{"formula": "A15 Mo3Al", "sg": "Pm-3n, #223", "case": "under biaxial strain of +2.25% in the (111) plane", "xc": "PBEsol", "E_strained − E_unstrained [meV per atom]": 17.90, "average in-plane stress (σxx + σyy)/2 (tensile > 0) [GPa]": 8.451}
{"formula": "Ti3Si4C7", "sg": "R3m, #160", "case": "under biaxial strain of +1.6% in the (0001) plane", "xc": "PBEsol", "E_strained − E_unstrained [meV per atom]": 7.508, "average in-plane stress (σxx + σyy)/2 (tensile > 0) [GPa]": 6.500}
{"formula": "chalcopyrite AgAlSe2", "sg": "I-42d", "case": "-0.8% uniaxial strain along [110]", "xc": "WC", "E_strained − E_unstrained [meV per atom]": 0.256, "longitudinal stress in uniaxial tension (+) or compression (−) [GPa]": -0.416}
{"formula": "BaSrO2", "sg": "P-6m2", "case": "-1% uniaxial strain along [11-20]", "xc": "AM05", "E_strained − E_unstrained [meV per atom]": 0.578, "longitudinal stress in uniaxial tension (+) or compression (−) [GPa]": -1.014}
{"formula": "Sc3Hf2ZrRu3Ir3", "sg": "Imm2, #44", "case": "under biaxial strain of -1.5% in the (010) plane", "xc": "MACE-MPA-0 (machine-learned potential)", "E_strained − E_unstrained [meV per atom]": 7.685, "average in-plane stress (σxx + σyy)/2 (tensile > 0) [GPa]": -4.963}
{"formula": "NbAu2", "sg": "P6/mmm, #191", "case": "(0001) biaxial strain, ε∥ = +3%, ε⊥ = 0", "xc": "PET-OMAD-S (machine-learned potential)", "E_strained − E_unstrained [meV per atom]": 41.79, "average in-plane stress (σxx + σyy)/2 (tensile > 0) [GPa]": 12.14}
{"formula": "Sb4S3Se2Te", "sg": "P3m1", "case": "+0.75% uniaxial strain along [1-100]", "xc": "rev-vdW-DF2", "E_strained − E_unstrained [meV per atom]": 0.295, "longitudinal stress in uniaxial tension (+) or compression (−) [GPa]": 0.476}
{"formula": "M-Nb2O5", "case": "uniaxial strain ε = +2% along [110]", "xc": "r²SCAN+SOC", "E_strained − E_unstrained [meV per atom]": 4.586, "longitudinal stress in uniaxial tension (+) or compression (−) [GPa]": 4.872}
{"formula": "Mn2Fe3Co2", "sg": "Cm", "case": "+5.4% shear strain between [010] and [001]", "xc": "r²SCAN", "remark": "doubtful", "E_strained − E_unstrained [meV per atom]": 9.109, "shear stress component [GPa]": 4.336}
{"formula": "Ti2Co3Ni2Al3", "sg": "P4mm, #99", "case": "+4.5% [100] uniaxial strain, lateral dimensions fixed", "xc": "CHGNet 0.3.0 (machine-learned potential)", "E_strained − E_unstrained [meV per atom]": 12.91, "longitudinal stress in uniaxial tension (+) or compression (−) [GPa]": 7.181}
{"formula": "Ca7Bi3O2", "sg": "I4/mmm, #139", "case": "under biaxial strain of +2.4% in the (001) plane", "xc": "PBEsol", "remark": "doubtful", "E_strained − E_unstrained [meV per atom]": 5.407}
{"formula": "Y6C2N", "sg": "C2/m", "case": "+3% biaxial strain in the (010) plane", "xc": "SevenNet-l3i5 (machine-learned potential)", "E_strained − E_unstrained [meV per atom]": 16.29, "average in-plane stress (σxx + σyy)/2 (tensile > 0) [GPa]": 3.682}
{"formula": "Ru2BiO6", "sg": "P-31m, #162", "case": "under biaxial strain of +3% in the (0001) plane", "xc": "PBEsol", "E_strained − E_unstrained [meV per atom]": 14.90, "average in-plane stress (σxx + σyy)/2 (tensile > 0) [GPa]": 6.793}
{"formula": "Hf8Ni4As3P", "sg": "Cm", "case": "-0.75% biaxial strain in the (001) plane", "xc": "SevenNet-l3i5 (machine-learned potential)", "E_strained − E_unstrained [meV per atom]": 0.928, "average in-plane stress (σxx + σyy)/2 (tensile > 0) [GPa]": -1.171}
{"formula": "NiAl4", "sg": "I4/m, #87", "case": "under biaxial strain of -2.4% in the (001) plane", "xc": "EAM (force field)", "E_strained − E_unstrained [meV per atom]": 6.758, "average in-plane stress (σxx + σyy)/2 (tensile > 0) [GPa]": -3.628}
{"formula": "SnGe3Se3Te", "sg": "Amm2, #38", "case": "under biaxial strain of +2% in the (100) plane", "xc": "SevenNet-l3i5 (machine-learned potential)", "E_strained − E_unstrained [meV per atom]": 3.950, "average in-plane stress (σxx + σyy)/2 (tensile > 0) [GPa]": 1.211}
{"formula": "C4H20Cl6Ir2O6", "sg": "P-1, #2", "case": "under biaxial strain of -1.6% in the (001) plane", "xc": "r²SCAN+D3(BJ)", "E_strained − E_unstrained [meV per atom]": 0.557, "average in-plane stress (σxx + σyy)/2 (tensile > 0) [GPa]": -0.508}
{"formula": "ordered SnS1.5Se0.5", "sg": "C2/m, #12", "case": "under biaxial strain of -1% in the (001) plane", "xc": "CHGNet 0.3.0+D3(BJ) (machine-learned potential)", "E_strained − E_unstrained [meV per atom]": 0.616, "average in-plane stress (σxx + σyy)/2 (tensile > 0) [GPa]": -0.434}
{"formula": "Au12Zn3Cu", "sg": "Im-3m, #229", "case": "under biaxial strain of +2.4% in the (001) plane", "xc": "PBEsol", "E_strained − E_unstrained [meV per atom]": 3.378, "average in-plane stress (σxx + σyy)/2 (tensile > 0) [GPa]": 1.262}
{"formula": "Ba2La2O5", "sg": "P21/c, #14", "case": "under biaxial strain of -0.75% in the (001) plane", "xc": "r²SCAN", "E_strained − E_unstrained [meV per atom]": 1.038, "average in-plane stress (σxx + σyy)/2 (tensile > 0) [GPa]": -1.075}
{"formula": "Ti3MoRu3Co", "sg": "P4mm", "case": "+2% biaxial strain in the (100) plane", "xc": "CHGNet 0.3.0 (machine-learned potential)", "E_strained − E_unstrained [meV per atom]": 3.779, "average in-plane stress (σxx + σyy)/2 (tensile > 0) [GPa]": 2.113}
{"formula": "VMo8", "sg": "I4/mmm, #139", "case": "under biaxial strain of +0.8% in the (001) plane", "xc": "PET-OMat-S (machine-learned potential)", "E_strained − E_unstrained [meV per atom]": 2.886, "average in-plane stress (σxx + σyy)/2 (tensile > 0) [GPa]": 3.684}
{"formula": "BeCdZnSe3", "sg": "Imm2, #44", "case": "-3.6% [010] uniaxial strain, lateral dimensions fixed", "xc": "MACE-MPA-0 (machine-learned potential)", "E_strained − E_unstrained [meV per atom]": 9.767, "longitudinal stress in uniaxial tension (+) or compression (−) [GPa]": -3.783}
{"formula": "Na4HgP2", "sg": "R-3m, #166", "case": "uniaxial strain ε = -1.5% along [0001]", "xc": "PET-OMat-S+D3(BJ) (machine-learned potential)", "E_strained − E_unstrained [meV per atom]": 1.190, "longitudinal stress in uniaxial tension (+) or compression (−) [GPa]": -1.026}
{"formula": "BaZnO2", "sg": "P3121, #152", "case": "(10-10) biaxial strain, ε∥ = -2.4%, ε⊥ = 0", "xc": "r²SCAN", "E_strained − E_unstrained [meV per atom]": 13.90, "average in-plane stress (σxx + σyy)/2 (tensile > 0) [GPa]": -5.431}
{"formula": "HfMnC", "sg": "P-62m, #189", "case": "under biaxial strain of -0.8% in the (0001) plane", "xc": "PET-OMat-S (machine-learned potential)", "E_strained − E_unstrained [meV per atom]": 2.304, "average in-plane stress (σxx + σyy)/2 (tensile > 0) [GPa]": -4.141}
{"formula": "UFe2Si2", "sg": "I4/mmm, #139", "case": "under biaxial strain of +0.75% in the (001) plane", "xc": "SevenNet-l3i5 (machine-learned potential)", "E_strained − E_unstrained [meV per atom]": 1.598, "average in-plane stress (σxx + σyy)/2 (tensile > 0) [GPa]": 2.340}
{"formula": "CoPt6Sn", "sg": "P4/mmm, #123", "case": "under biaxial strain of +2% in the (001) plane", "xc": "PET-OMat-S (machine-learned potential)", "E_strained − E_unstrained [meV per atom]": 6.460, "average in-plane stress (σxx + σyy)/2 (tensile > 0) [GPa]": 3.204}
{"formula": "BaSrTi2O6", "sg": "P4/mmm, #123", "case": "(001) biaxial strain, ε∥ = +1.6%, ε⊥ = 0", "xc": "rigid-ion Morse (force field)", "E_strained − E_unstrained [meV per atom]": 6.971, "average in-plane stress (σxx + σyy)/2 (tensile > 0) [GPa]": 5.355}
{"formula": "Sc3S4", "sg": "C2/m, #12", "case": "under biaxial strain of -1.5% in the (010) plane", "xc": "PET-OMat-S (machine-learned potential)", "E_strained − E_unstrained [meV per atom]": 4.212, "average in-plane stress (σxx + σyy)/2 (tensile > 0) [GPa]": -2.275}
{"formula": "Ag12NiIn3", "sg": "P4/mmm", "case": "+2.4% uniaxial strain along [001]", "xc": "MACE-MPA-0 (machine-learned potential)", "E_strained − E_unstrained [meV per atom]": 0.978, "longitudinal stress in uniaxial tension (+) or compression (−) [GPa]": 0.753}
{"formula": "kawazulite (Bi2Te2Se)", "case": "uniaxial strain ε = +1.5% along [1-100]", "xc": "rVV10", "E_strained − E_unstrained [meV per atom]": 1.169, "longitudinal stress in uniaxial tension (+) or compression (−) [GPa]": 0.730}